Calculated properties

DFT-r2SCAN predicts that Y2Rh2Cu (space group Immm) has a plasma frequency of 4.08 eV, a rms Fermi velocity of 4.80 ×10⁵ m/s, a resistivity times mean free path of 15.0 ×10⁻¹⁶ Ω m², a lowest plasma frequency of 3.66 eV, a highest plasma frequency of 4.49 eV and a resistivity times mean free path along best axis of 11.3 ×10⁻¹⁶ Ω m². DFT-r2SCAN predicts that Sr3Rh4Sb4 (space group Immm, No. 71) has a plasma frequency of 2.79 eV, a rms Fermi velocity of 3.60 ×10⁵ m/s, a resistivity times mean free path of 25.1 ×10⁻¹⁶ Ω m², a lowest plasma frequency of 1.96 eV, a highest plasma frequency of 3.52 eV and a resistivity times mean free path along best axis of 16.5 ×10⁻¹⁶ Ω m². DFT-r2SCAN predicts that HfTi2Sn (space group Cmcm, No. 63) has a plasma frequency of 2.52 eV, a rms Fermi velocity of 3.13 ×10⁵ m/s, a resistivity times mean free path of 26.5 ×10⁻¹⁶ Ω m², a lowest plasma frequency of 2.17 eV, a highest plasma frequency of 2.83 eV and a resistivity times mean free path along best axis of 19.4 ×10⁻¹⁶ Ω m². DFT-r2SCAN gives Ba2Ag3ZnAl4 (space group P-4m2) a plasma frequency of 4.46 eV, a rms Fermi velocity of 5.34 ×10⁵ m/s, a resistivity times mean free path of 14.3 ×10⁻¹⁶ Ω m², a lowest plasma frequency of 3.74 eV, a highest plasma frequency of 4.78 eV and a resistivity times mean free path along best axis of 11.7 ×10⁻¹⁶ Ω m². DFT-r2SCAN predicts that Cr6Rh5Pt (space group Immm) has a plasma frequency of 4.66 eV, a rms Fermi velocity of 3.31 ×10⁵ m/s, a resistivity times mean free path of 8.32 ×10⁻¹⁶ Ω m², a lowest plasma frequency of 4.50 eV, a highest plasma frequency of 4.77 eV and a resistivity times mean free path along best axis of 7.74 ×10⁻¹⁶ Ω m². r2SCAN+rVV10 predicts that NaCl-type americium antimonide has a plasma frequency of 3.57 eV, a rms Fermi velocity of 3.63 ×10⁵ m/s and a resistivity times mean free path of 14.8 ×10⁻¹⁶ Ω m². DFT-r2SCAN gives SrMn2Pt3 (space group P6/mmm) a plasma frequency of 3.68 eV, a rms Fermi velocity of 4.19 ×10⁵ m/s, a resistivity times mean free path of 16.6 ×10⁻¹⁶ Ω m², a lowest plasma frequency of 3.50 eV, a highest plasma frequency of 4.01 eV and a resistivity times mean free path along best axis of 14.7 ×10⁻¹⁶ Ω m². DFT-r2SCAN predicts that Ca8Pd3Au2 (space group Cmmm) has a plasma frequency of 3.06 eV, a rms Fermi velocity of 4.99 ×10⁵ m/s, a resistivity times mean free path of 27.1 ×10⁻¹⁶ Ω m², a lowest plasma frequency of 2.85 eV, a highest plasma frequency of 3.36 eV and a resistivity times mean free path along best axis of 23.0 ×10⁻¹⁶ Ω m². DFT-r2SCAN gives ScZrCoPt (space group F-43m, No. 216) a plasma frequency of 2.44 eV, a rms Fermi velocity of 2.52 ×10⁵ m/s and a resistivity times mean free path of 24.0 ×10⁻¹⁶ Ω m². DFT-r2SCAN gives η-MgZn2 a plasma frequency of 5.13 eV, a rms Fermi velocity of 8.39 ×10⁵ m/s, a resistivity times mean free path of 16.8 ×10⁻¹⁶ Ω m², a lowest plasma frequency of 5.03 eV, a highest plasma frequency of 5.17 eV and a resistivity times mean free path along best axis of 16.2 ×10⁻¹⁶ Ω m². r2SCAN+rVV10 predicts that ScTe3 (space group Cmcm) has a plasma frequency of 6.10 eV, a rms Fermi velocity of 13.7 ×10⁵ m/s, a resistivity times mean free path of 19.5 ×10⁻¹⁶ Ω m², a lowest plasma frequency of 0.58 eV, a highest plasma frequency of 7.69 eV and a resistivity times mean free path along best axis of 12.4 ×10⁻¹⁶ Ω m². DFT-r2SCAN predicts that Sr2RhZn3 (space group Pmm2, No. 25) has a plasma frequency of 4.58 eV, a rms Fermi velocity of 6.68 ×10⁵ m/s, a resistivity times mean free path of 16.6 ×10⁻¹⁶ Ω m², a lowest plasma frequency of 4.09 eV, a highest plasma frequency of 5.21 eV and a resistivity times mean free path along best axis of 13.0 ×10⁻¹⁶ Ω m². DFT-r2SCAN predicts that Y2Ru2Ge (space group C2/c, No. 15) has a plasma frequency of 1.70 eV, a rms Fermi velocity of 3.46 ×10⁵ m/s, a resistivity times mean free path of 63.1 ×10⁻¹⁶ Ω m², a lowest plasma frequency of 1.38 eV, a highest plasma frequency of 1.98 eV and a resistivity times mean free path along best axis of 49.3 ×10⁻¹⁶ Ω m². DFT-r2SCAN gives CuMnS2 (space group Cm, No. 8) a plasma frequency of 1.62 eV, a rms Fermi velocity of 2.45 ×10⁵ m/s, a resistivity times mean free path of 48.8 ×10⁻¹⁶ Ω m², a lowest plasma frequency of 0.59 eV, a highest plasma frequency of 2.27 eV and a resistivity times mean free path along best axis of 26.4 ×10⁻¹⁶ Ω m². DFT-r2SCAN gives Fe2RuGa (space group P4/mmm, No. 123) a plasma frequency of 4.72 eV, a rms Fermi velocity of 4.88 ×10⁵ m/s, a resistivity times mean free path of 11.8 ×10⁻¹⁶ Ω m², a lowest plasma frequency of 4.00 eV, a highest plasma frequency of 5.04 eV and a resistivity times mean free path along best axis of 10.6 ×10⁻¹⁶ Ω m². DFT-r2SCAN gives Sr5Ca4 (space group I4/mmm, No. 139) a plasma frequency of 2.94 eV, a rms Fermi velocity of 3.53 ×10⁵ m/s, a resistivity times mean free path of 22.6 ×10⁻¹⁶ Ω m², a lowest plasma frequency of 2.80 eV, a highest plasma frequency of 3.19 eV and a resistivity times mean free path along best axis of 20.3 ×10⁻¹⁶ Ω m².